DFT results

At the ωB97M-V//r2SCAN+rVV10 level, the ligand transfer F* + Ga(NMe2)3 → NMe2* + GaF(NMe2)2, which hands NMe2 to a top Al atom (originally bonded to 6 F) on α-AlF3(01-12) at its sixfold site (1.92 nm² cell) (remark: not checked against measurements) shows a binding energy of the reactant on the surface before reaction (negative if bound) of -3.46 eV, a ΔE (separated reactants → separated products) of 0.50 eV, an energy of the adsorbed products relative to the separated reactants, before desorption of -2.37 eV, a desorption energy of the product molecule of 2.86 eV and a reaction energy with the surface in its lowest-energy configuration found, separated reactants to separated products of 0.43 eV.
At the HSE06-D3(BJ)//r2SCAN+rVV10 with a ωB97M-V cluster correction level, the etch step (*N)SiF3 + COF2(g) → *N(COF) + SiF4(g) (COF2 breaking the last Si-N back bond; once the site has reacted with 2 HF; the site also has a dative bond) on β-Si3N4(0001) with 6.0 NH2 and 6.0 NH per nm² (1.50 nm² cell) (remark: not checked against measurements; the reference surface relaxed to a lower form) shows an initial-state adsorption energy Ead (negative for binding) of -0.40 eV.
According to rev-vdW-DF2//r2SCAN+rVV10, the etch step (*Ge)2(*SiH)Ge• + CH3Cl(g) → (*Ge)2(*SiH)GeCl + CH3(g) (the dangling bond taking Cl from CH3Cl) on H-covered Si0.5Ge0.5(100) surface (2×1, 1 H on each dimer atom) (1.22 nm² cell) (remark: not checked against measurements; one random arrangement of the alloy) has an initial-state adsorption energy Ead (negative for binding) of -0.25 eV, a ΔE_rxn with reactants and products at infinite separation of 0.10 eV, a reaction energy ΔEr (free reactants to adsorbed products, desorption excluded) of 0.03 eV and a desorption energy E_des of the volatile product of 0.07 eV.
At the HSE06-D3(BJ)//r2SCAN+rVV10 level, the reaction PH2C(CH3)3(g) → PH2* + C(CH3)3* (dissociative adsorption) at the two atoms of one dimer (bare Ge and bare Ge) on otherwise H-terminated Ge(001)-(2×1) (2.56 nm² cell) (remark: not checked against measurements) shows a pre-reaction adsorption energy, negative when bound of -1.67 eV and a reaction energy relative to the separated reactants of -2.22 eV.
At the HSE06-D3(BJ)//r2SCAN+rVV10 level, the etch step (*Si)2(*SiCl)SiCl + HCl(g) → (*Si)2SiCl2 + *SiHCl (HCl breaking the Si-Si dimer bond; doped with As; As in place of a subsurface Si, two bonds from the site) on Si(100)-(2×1), with one Cl on each dimer atom (1.18 nm² cell) (remark: not checked against measurements; a state is metallic, and so sensitive to the k-mesh; its electronic state is in doubt) shows an initial-state adsorption energy Ead (negative for binding) of -0.17 eV.
According to HSE06-D3(BJ)//r2SCAN+rVV10, the reaction Ta-O-H* + ZnEt2 → Ta-O-ZnEt* + C2H6 (next cycle's ligand exchange; following O-H* + TaCl5 → O-TaCl4* + HCl and then O-TaCl4* + H2O → O-TaCl3(OH)* + HCl and then O-TaCl3(OH)* + H2O → O-TaCl2(OH)2* + HCl and then O-TaCl2(OH)2* + H2O → O-TaCl(OH)3* + HCl and then O-TaCl(OH)3* + H2O → O-Ta(OH)4* + HCl; the grafted Ta is bonded to one O and one OH of the surface) on α-cristobalite SiO2(101) surface with 4.9 single silanol groups/nm² (1.63 nm² cell) (remark: not checked against measurements) has a reactant Ead (negative for exothermic adsorption) of -0.76 eV, a reaction energy with reactants and products at infinite separation of -1.67 eV, an energy of reaction with all products still adsorbed, relative to the isolated reactants of -1.80 eV and a desorption energy of the gaseous byproduct of 0.13 eV.
At the rev-vdW-DF2//r2SCAN+rVV10 level, the reaction O-H* + Ta(NMe2)5 → O-Ta(NMe2)4* + HNMe2 (first ligand exchange) on hydroxylated β-Ga2O3(010) surface (5.8 terminal OH nm⁻², 5.8 bridging OH nm⁻²) (1.37 nm² cell) (remark: not checked against measurements) shows a pre-reaction adsorption energy, negative when bound of -0.88 eV and a reaction energy at the most stable site found, from separated reactants to separated products of -1.21 eV.
According to rev-vdW-DF2//r2SCAN+rVV10, the reaction H2O → OH* + H* (dissociative adsorption) on clean Pd(111) (1.05 nm² cell) (remark: not checked against measurements; its electronic state is in doubt) has a pre-reaction adsorption energy, negative when bound of -0.39 eV, a reaction energy relative to the separated reactants of 0.02 eV and an energy of reaction from isolated reactants to product, at the best site identified of -0.04 eV.
At the ωB97M-V//r2SCAN+rVV10 level, the reaction H(g) + SiH2Cl* → SiH2* + HCl(g) (abstraction by a radical) at a surface C atom on otherwise H-terminated diamond (110) surface (a neighbouring C bears H, 1.07 nm² cell) (remark: not checked against measurements) shows a pre-reaction adsorption energy, negative when bound of 0.03 eV, an energy of the separated products relative to the separated reactants of 0.15 eV, an E(adsorbed products) − E(separated reactants), before desorption of -0.02 eV and a desorption energy E_des (gaseous product) of 0.17 eV.
At the RPBE//r2SCAN+rVV10 level, the etch step *InF + F2(g) → *InF-F + F (on 1 P), where F is shared with In (F2 splitting its F-F bond; once the site has reacted with 1 F2) on InP(110) at zero adsorbate coverage (1.47 nm² cell) (remark: not checked against measurements) shows a binding energy of the reactant on the surface before reaction (negative if bound) of -0.02 eV and a reaction energy from the separated reactants to the product of -5.17 eV.
At the HSE06-D3(BJ)//r2SCAN+rVV10 level, the reaction O-Ta(NMe2)4* + H2O → O-Ta(NMe2)3(OH)* + HNMe2 (co-reactant's ligand exchange; following O-H* + Ta(NMe2)5 → O-Ta(NMe2)4* + HNMe2; the grafted Ta is bonded to two O of the surface) on hydroxylated monoclinic ZrO2(001) surface bearing 7.5 bridging OH per nm² (1.07 nm² cell) (remark: not checked against measurements) shows a reactant Ead (negative for exothermic adsorption) of -0.64 eV, a reaction energy with reactants and products at infinite separation of -0.68 eV and a reaction energy from separated reactants to separated products at the most favorable site found of -1.39 eV.
At the HSE06-D3(BJ)//r2SCAN+rVV10 level, the ligand transfer O* + MoF6 → O-MoF5* + F*, which hands F to a top Ti atom (originally bonded to 5 O) on unmodified anatase TiO2(101) (1.55 nm² cell) (remark: not checked against measurements) shows a binding energy of the reactant on the surface before reaction (negative if bound) of -0.60 eV and a reaction energy from the separated reactants to the product of -2.27 eV.